{"compound": "gas-phase reaction Pd(OAc)2 → Pd(OAc) + OAc", "method": "PBE0-D3(BJ)", "remark": "not checked against measurements", "bond dissociation enthalpy at 298 K [kJ/mol]": 326.4, "entropy change of the reaction at 298 K and 1 bar [J/(mol K)]": 215}
{"compound": "gas-phase reaction La(NEt2)3 → La(NEt2)2 + NEt2", "method": "ωB97M-V//PBE0-D3(BJ)", "remark": "not checked against measurements", "bond dissociation enthalpy at 298 K [kJ/mol]": 345.4, "ΔrG (298 K, 1 bar) [kJ/mol]": 286, "ΔrG (500 K, 1 bar) [kJ/mol]": 243, "ΔrG (700 K, 1 bar) [kJ/mol]": 201}
{"compound": "the gas-phase reaction Cu(acac)(PMe3) → Cu(acac) + PMe3", "system": "acac: acetylacetonato", "method": "PBE0-D3(BJ)", "remark": "this method missed its lab check", "bond dissociation enthalpy at 298 K [kJ/mol]": 177.7, "entropy change of the reaction at 298 K and 1 bar [J/(mol K)]": 146}
{"compound": "the gas-phase reaction ZrF4(SMe2) → ZrF4 + Me2S", "method": "ωB97M-V//PBE0-D3(BJ)", "remark": "not checked against measurements", "bond dissociation enthalpy at 298 K [kJ/mol]": 68.9, "ΔrG (298 K, 1 bar) [kJ/mol]": 27, "ΔrG (500 K, 1 bar) [kJ/mol]": -4, "ΔrG (700 K, 1 bar) [kJ/mol]": -34}
{"compound": "gas-phase reaction SnCl3(NHtBu) → SnCl3 + NHtBu", "method": "r²SCAN-D4//PBE0-D3(BJ)", "remark": "not checked against measurements", "bond dissociation enthalpy at 298 K [kJ/mol]": 253.0}
{"compound": "gas-phase reaction AlMe3(NH2Me) → AlMe3 + MeNH2", "method": "ωB97M-V//PBE0-D3(BJ)", "remark": "this method missed its lab check", "bond dissociation enthalpy at 298 K [kJ/mol]": 109.5, "ΔrG (298 K, 1 bar) [kJ/mol]": 61, "ΔrG (500 K, 1 bar) [kJ/mol]": 29, "ΔrG (700 K, 1 bar) [kJ/mol]": -2}
{"compound": "gas-phase reaction PH2(OtBu) → PH2 + OtBu", "method": "r²SCAN-D4//PBE0-D3(BJ)", "remark": "not checked against measurements", "bond dissociation enthalpy at 298 K [kJ/mol]": 300.6}
{"compound": "gas-phase reaction SnMe3Cl → SnMe2Cl + Me", "method": "CCSD(T)//PBE0-D3(BJ)", "bond dissociation enthalpy at 298 K [kJ/mol]": 292.2}
{"compound": "the gas-phase reaction Ir(acac)(cod) → Ir(cod) + acac", "system": "acac: acetylacetonato, cod: 1,5-cyclooctadiene", "method": "ωB97M(2)//PBE0-D3(BJ)", "remark": "not checked against measurements", "bond dissociation enthalpy at 298 K [kJ/mol]": 514.7}
{"compound": "gas-phase reaction FeCp(SiH3)(CO)2 → Fe(SiH3)(CO)2 + Cp", "method": "ωB97M(2)//PBE0-D3(BJ)", "remark": "not checked against measurements; far from the other functionals; a ground state's spin is unsure", "bond dissociation enthalpy at 298 K [kJ/mol]": 562.0}
{"compound": "gas-phase reaction WF5(NH2) → WF5 + NH2", "method": "ωB97M(2)//PBE0-D3(BJ)", "remark": "not checked against measurements", "bond dissociation enthalpy at 298 K [kJ/mol]": 336.6}
{"compound": "gas-phase reaction AlEt2Cl → AlEt2 + Cl", "method": "r²SCAN-D4//PBE0-D3(BJ)", "remark": "not checked against measurements", "bond dissociation enthalpy at 298 K [kJ/mol]": 505.3}
{"compound": "the gas-phase reaction BeF2 → BeF + F", "method": "ωB97M-V//PBE0-D3(BJ)", "remark": "not checked against measurements", "bond dissociation enthalpy at 298 K [kJ/mol]": 697.1, "ΔrG (298 K, 1 bar) [kJ/mol]": 656, "ΔrG (500 K, 1 bar) [kJ/mol]": 628, "ΔrG (700 K, 1 bar) [kJ/mol]": 601}
{"compound": "gas-phase reaction Be(NEtMe)2 → Be(NEtMe) + NEtMe", "method": "r²SCAN-D4//PBE0-D3(BJ)", "remark": "not checked against measurements", "bond dissociation enthalpy at 298 K [kJ/mol]": 396.9}
{"compound": "the gas-phase reaction NiCl2(tmeda) → NiCl2 + tmeda", "system": "tmeda: tetramethylethylenediamine", "method": "r²SCAN-D4//PBE0-D3(BJ)", "remark": "not checked against measurements", "bond dissociation enthalpy at 298 K [kJ/mol]": 224.0}
{"compound": "gas-phase reaction Zr(NMe2)3(NEt2) → Zr(NMe2)2(NEt2) + NMe2", "method": "ωB97M(2)//PBE0-D3(BJ)", "remark": "not checked against measurements", "bond dissociation enthalpy at 298 K [kJ/mol]": 375.3}
{"compound": "gas-phase reaction GeMe3(hmds) → GeMe3 + hmds", "system": "hmds: bis(trimethylsilyl)amido", "method": "ωB97M(2)//PBE0-D3(BJ)", "remark": "not checked against measurements", "bond dissociation enthalpy at 298 K [kJ/mol]": 390.2}
{"compound": "gas-phase reaction HfI(NMe2)3 → Hf(NMe2)3 + I", "method": "ωB97M-V//PBE0-D3(BJ)", "remark": "not checked against measurements", "bond dissociation enthalpy at 298 K [kJ/mol]": 399.7, "ΔrG (298 K, 1 bar) [kJ/mol]": 358, "ΔrG (500 K, 1 bar) [kJ/mol]": 328, "ΔrG (700 K, 1 bar) [kJ/mol]": 298}
{"compound": "the gas-phase reaction NH2Br → NHBr + H", "method": "ωB97M(2)//PBE0-D3(BJ)", "remark": "not checked against measurements", "bond dissociation enthalpy at 298 K [kJ/mol]": 392.2}
{"compound": "gas-phase reaction Nb(NtBu)Br3 → Nb(NtBu)Br2 + Br", "method": "ωB97M(2)//PBE0-D3(BJ)", "remark": "not checked against measurements", "bond dissociation enthalpy at 298 K [kJ/mol]": 384.3}
{"compound": "gas-phase reaction TiCl4(NCMe) → TiCl4 + MeCN", "system": "NCMe: acetonitrile", "method": "ωB97M(2)//PBE0-D3(BJ)", "remark": "not checked against measurements", "bond dissociation enthalpy at 298 K [kJ/mol]": 34.1}
{"compound": "gas-phase reaction Y(nPr)Cl2 → YCl2 + nPr", "method": "CCSD(T)//PBE0-D3(BJ)", "remark": "not checked against measurements", "bond dissociation enthalpy at 298 K [kJ/mol]": 283.3}
{"compound": "gas-phase reaction TaCl4(OMe) → TaCl4 + OMe", "method": "ωB97M-V//PBE0-D3(BJ)", "remark": "not checked against measurements; unsure, as CCSD(T) disagrees", "bond dissociation enthalpy at 298 K [kJ/mol]": 373.4, "ΔrG (298 K, 1 bar) [kJ/mol]": 323, "ΔrG (500 K, 1 bar) [kJ/mol]": 287, "ΔrG (700 K, 1 bar) [kJ/mol]": 252}
{"compound": "gas-phase reaction Ru(PhEt)(chd) → Ru(chd) + PhEt", "system": "PhEt: ethylbenzene, chd: 1,3-cyclohexadiene", "method": "PBE0-D3(BJ)", "remark": "not checked against measurements", "bond dissociation enthalpy at 298 K [kJ/mol]": 305.6, "entropy change of the reaction at 298 K and 1 bar [J/(mol K)]": 197}
{"compound": "gas-phase reaction MgCp2(PMe3) → MgCp2 + PMe3", "method": "ωB97M(2)//PBE0-D3(BJ)", "remark": "not checked against measurements", "bond dissociation enthalpy at 298 K [kJ/mol]": 27.5}
{"compound": "gas-phase reaction Hf(NMe2)4(AsH3) → Hf(NMe2)4 + AsH3", "method": "r²SCAN-D4//PBE0-D3(BJ)", "remark": "not checked against measurements; a ligand is only loosely held", "bond dissociation enthalpy at 298 K [kJ/mol]": 11.1}
{"compound": "gas-phase reaction Ti(MeCp)(OtBu)3 → Ti(MeCp)(OtBu)2 + OtBu", "method": "r²SCAN-D4//PBE0-D3(BJ)", "remark": "not checked against measurements", "bond dissociation enthalpy at 298 K [kJ/mol]": 364.4}
{"compound": "the gas-phase reaction SiH3Me → SiH2Me + H", "method": "ωB97M(2)//PBE0-D3(BJ)", "bond dissociation enthalpy at 298 K [kJ/mol]": 389.9}
{"compound": "the gas-phase reaction ReCp(CO)2(PF3) → ReCp(CO)(PF3) + CO", "method": "r²SCAN-D4//PBE0-D3(BJ)", "remark": "not checked against measurements", "bond dissociation enthalpy at 298 K [kJ/mol]": 317.5}
{"compound": "the gas-phase reaction TiCpCl3 → TiCpCl2 + Cl", "method": "ωB97M-V//PBE0-D3(BJ) in PySCF", "bond dissociation enthalpy at 298 K [kJ/mol]": 325.5}
{"compound": "the gas-phase reaction W(vinyl)Cl5 → WCl5 + vinyl", "method": "PBE0-D3(BJ)", "remark": "not checked against measurements; spin-orbit coupling is treated only roughly", "bond dissociation enthalpy at 298 K [kJ/mol]": 135.4, "entropy change of the reaction at 298 K and 1 bar [J/(mol K)]": 172}
{"compound": "gas-phase reaction WO(NMe2)4 → WO(NMe2)3 + NMe2", "method": "CCSD(T)//PBE0-D3(BJ)", "remark": "not checked against measurements", "bond dissociation enthalpy at 298 K [kJ/mol]": 229.2}